| Crystal | Space group | Functional | Result |
|---|---|---|---|
| Ba16O15F | Im-3m | r2SCAN0 | crystal density 6.07 g/cc; energy above the lowest-energy combination of other phases 18 meV per atom |
| Ag8Hf3ZrP8O32 | P-1 | r2SCANh | mean atomic volume 14.2 Å³/atom |